r2SCAN meta-GGA predicts that orthorhombic AgAlO<sub>2</sub> has a modulus of rigidity (G) of 32 GPa and a Young modulus of 88 GPa.
r2SCAN meta-GGA predicts that Cs2SiP2 (Ibam) has a modulus of rigidity (G) of 8 GPa and a Young modulus of 22 GPa.
r2SCAN meta-GGA gives C5 Hf16 N3 (R-3m) a modulus of rigidity (G) of 55 GPa and a Young modulus of 149 GPa.
r2SCAN+rVV10 predicts that Cu2 Li1 Sb2 Y1 (P-3m1) has a modulus of rigidity (G) of 39 GPa and a Young modulus of 100 GPa.
r2SCAN meta-GGA gives Ru1 Si1 Y1 (Pnma) a modulus of rigidity (G) of 56 GPa and a Young modulus of 149 GPa.
r2SCAN+rVV10 predicts that Na3BN2 (P21/c) has a modulus of rigidity (G) of 26 GPa and a Young modulus of 67 GPa.
DFT-LDA predicts that C7 Nb10 (C2/m) has a modulus of rigidity (G) of 149 GPa and a Young modulus of 374 GPa.
r2SCAN meta-GGA predicts that Cd1 Ni2 Sr1 (Pmma) has a modulus of rigidity (G) of 32 GPa and a Young modulus of 80 GPa.
r2SCAN meta-GGA predicts that Al1 H2 Y2 (I4/mmm) has a modulus of rigidity (G) of 44 GPa and a Young modulus of 111 GPa.
r2SCAN meta-GGA predicts that Al2 Ba1 O7 Sb2 (R32) has a modulus of rigidity (G) of 25 GPa and a Young modulus of 65 GPa.
r2SCAN+U+rVV10 predicts that 2H-AgGaO<sub>2</sub> (P6<sub>3</sub>/mmc) has a modulus of rigidity (G) of 48 GPa and a Young modulus of 131 GPa.
DFT (PBEsol) gives Ca2 Rh3 Sb1 (R-3m) a modulus of rigidity (G) of 53 GPa and a Young modulus of 138 GPa.